* BK3P2(110) surface (C2/c), 18.5 Å film: DFT (PBEsol) VBM depth below vacuum 2.9 eV
* GeO2 (Pnma), (100) surface, 7.2 Å film: revTPSS VBM depth below vacuum 6.5 eV
* beta-Ge3N4 (P63/m), (10-10) surface, 13.9 Å film: DFT (r2SCAN) VBM depth below vacuum 7.2 eV
* Cd2P4Sr3(010) surface (C2/m), 6.4 Å film: HSEsol (remark: doubtful: the cells may differ in a second way, such as a distortion that only some of them made, so their differences needn't come from the stated change) VBM depth below vacuum 3.5 eV
* AsB3PSb(010) surface (Cm), 3.4 Å film: HISS+SOC VBM depth below vacuum 6.1 eV
* Sb4STe5 (C2/m), sheet, 1 layer: N12-SX VBM depth below vacuum 4.8 eV
* ordered AlP0.6As0.4, (010)-oriented slab, about 8 Å thick ({110} on the underlying cubic axes): hybrid DFT (HSE06) VBM depth below vacuum 6.1 eV
* GeSbTe (Pnna), 2D sheet, 1 layer: DFT (r2SCAN) VBM depth below vacuum 5.2 eV
* CdNaO2Rb, (001)-oriented slab, about 7 Å thick (on the ordered crystal's own axes), with K for the outermost Rb: hybrid DFT (HSE06) VBM depth below vacuum 4.6 eV
* InAlCl6 (C2), sheet, 4 layers: PBEsol+D3 VBM depth below vacuum 7.7 eV
* N2Se2Sr5(100) surface (C2/m), 11.5 Å film: vdW-DF-cx VBM depth below vacuum 2.7 eV
* Nb2S10Sn3 (C2/m), 2D sheet, 2 layers: DFT (r2SCAN) VBM depth below vacuum 5.9 eV
* Ag2In2S5Zn(010) surface (Cm), 6.0 Å film: PBEsol+D3 VBM depth below vacuum 4.9 eV
* Te3Ti2(010) surface (C2/m), 7.5 Å film: DFT (r2SCAN) VBM depth below vacuum 4.5 eV
* CaTiF6, (001) film, about 8 Å thick, with Cl for the outermost F: HSE12s VBM depth below vacuum 9.4 eV
* ordered In0.5Ga1.5NSb(010) surface (Cm), 9.5 Å film: r²SCAN+SOC VBM depth below vacuum 4.8 eV
* As2Cs2In2O(010) surface (C2/m), 8.7 Å film: hybrid DFT (HSE06) VBM depth below vacuum 4.1 eV
* LaHBr2 (P63/mmc), sheet, 1 layer: r²SCAN+D3(BJ) VBM depth below vacuum 7.5 eV
* Bi2F8Ni, substitutional Pb on the Bi site in a sheet, 1 in 6: r²SCAN+rVV10 (remark: not the ground state) VBM depth below vacuum 7.9 eV
* Bi2FInO4(010) surface (C2/m), 6.8 Å film: r²SCAN+D3(BJ) VBM depth below vacuum 6.2 eV
* Ca2CdI6 (P-31m), 2D sheet, 1 layer: r²SCAN+rVV10 VBM depth below vacuum 7.0 eV
* GeTe4Ti (Cmc21), 2D sheet, 1 layer: HSE06+D3(BJ) VBM depth below vacuum 4.9 eV
* brannerite-type O6Ti2U(110) surface, 3.4 Å film: DFT (PBEsol) VBM depth below vacuum 3.9 eV
* ordered BiSbS1.5Se1.5, substitutional Sn on the Sb site (6-fold site) in a sheet, 1 in 12: HSE12s (remark: doubtful) VBM depth below vacuum 5.5 eV
* ordered InP0.75As0.25(11-20) surface (P3m1), 10.5 Å film: SOGGA VBM depth below vacuum 5.1 eV
* BiClF2, (001)-oriented slab, about 14 Å thick (on the ordered crystal's own axes), with H for the outermost F: DFT (r2SCAN) VBM depth below vacuum 6.0 eV
* zinc oxide(110) surface (I4cm), 9.0 Å film: r²SCAN+rVV10 VBM depth below vacuum 6.1 eV [measured: ZnO (P63mc): ionisation energy = 7.82 eV (photothreshold)]
* CuIrS2, (11-20)-oriented slab, about 14 Å thick (on the ordered crystal's own axes), with Rh for the outermost Ir: DFT (PBEsol) VBM depth below vacuum 5.3 eV
* ScPS4 (P-1), sheet, 1 layer: DFT (LDA) VBM depth below vacuum 6.6 eV
* CdNa2STe(11-20) surface (P3m1), 4.6 Å film: r²SCAN+SOC VBM depth below vacuum 4.5 eV
* ordered Zr0.5Ti0.5O2(001) surface (C2/m), 21.7 Å film: hybrid DFT (HSE06) VBM depth below vacuum 7.3 eV
* Al2GeTe(110) surface (I-42d), 19.0 Å film: SCAN VBM depth below vacuum 5.0 eV